{"formula": "amorphous indium gallium zinc oxide with an atomic ratio of In:Ga:Zn = 1:3:2", "case": "metal atom (of those within 4 Å) whose 1s level changes most at an O vacancy (charge +2)", "xc": "LAK ΔSCF on r2SCAN geometries", "remark": "not checked against measurements; a learned potential made the glass; most sites include a lasting rearrangement of the glass", "1σ spread of the Zn 2p core-level binding-energy shift over 9 sites where that atom is Zn [eV]": 0.62}
{"formula": "a-InGaZnO₄ model prepared by cooling at 270 K/ps", "case": "metal with a share of the trapped electrons at an O vacancy holding one H (charge -1; with two electrons trapped on metals)", "xc": "r2SCAN ΔSCF", "remark": "not checked against measurements; a learned potential made the glass; most sites may ionize in a larger cell; most sites include a lasting rearrangement of the glass; most sites are probably less stable than at charge +1", "1σ spread of the Zn 2p core-level binding-energy shift over 9 sites where that atom is Zn [eV]": 0.30}
{"formula": "amorphous indium gallium zinc oxide with an atomic ratio of In:Ga:Zn = 1:1:4", "case": "metal atom (of those within 4 Å) whose 1s level changes most at interstitial H (charge +1)", "xc": "LAK ΔSCF on r2SCAN geometries", "remark": "not checked against measurements; a learned potential made the glass; some sites include a lasting rearrangement of the glass", "1σ spread of the Zn 2p core-level binding-energy shift over 8 sites where that atom is Zn [eV]": 0.44}
{"formula": "amorphous indium gallium zinc oxide with an atomic ratio of In:Ga:Zn = 1:1:2", "case": "metal with a share of the trapped electrons at interstitial H (charge -1; with two electrons trapped on metals)", "xc": "r2SCAN ΔSCF", "remark": "not checked against measurements; a learned potential made the glass; some sites may ionize in a larger cell; some sites include a lasting rearrangement of the glass; most sites are probably less stable than at charge +1", "1σ spread of the Zn 2p core-level binding-energy shift over 8 sites where that atom is Zn [eV]": 0.20}
{"formula": "amorphous ternary oxide containing indium and zinc in a mole ratio of 1 to 3", "case": "nearest metal to an H on metal at interstitial H (charge -1)", "xc": "HSE06 ΔSCF on r2SCAN geometries", "remark": "not checked against measurements; a learned potential made the glass; some sites include a lasting rearrangement of the glass; most sites probably have a lower form", "1σ spread of the Zn 2p core-level binding-energy shift over 15 sites where that atom is Zn [eV]": 0.21}
{"formula": "amorphous In-Zn oxide (In:Zn = 1:5)", "case": "nearest metal to an H on metal at an O vacancy holding one H (charge +1)", "xc": "HSE06 ΔSCF on r2SCAN geometries", "remark": "not checked against measurements; a learned potential made the glass; some sites include a lasting rearrangement of the glass", "1σ spread of the Zn 2p core-level binding-energy shift over 5 sites where that atom is Zn [eV]": 0.18}
{"formula": "amorphous In-Ga-Zn oxide (In:Ga:Zn = 3:1:2)", "case": "metal atom (of those within 4 Å) whose 1s level changes most at interstitial H (charge +1)", "xc": "LAK ΔSCF on r2SCAN geometries", "remark": "not checked against measurements; a learned potential made the glass; some sites include a lasting rearrangement of the glass", "1σ spread of the Zn 2p core-level binding-energy shift over 6 sites where that atom is Zn [eV]": 0.44}
{"formula": "amorphous indium gallium zinc oxide with an atomic ratio of In:Ga:Zn = 4:2:3", "case": "metal atom (of those within 4 Å) whose 1s level changes most at an O vacancy (charge +2)", "xc": "HSE06 ΔSCF on r2SCAN geometries", "remark": "not checked against measurements; a learned potential made the glass; some sites aren't minima in HSE06; some sites include a lasting rearrangement of the glass", "1σ spread of the Zn 2p core-level binding-energy shift over 11 sites where that atom is Zn [eV]": 0.39}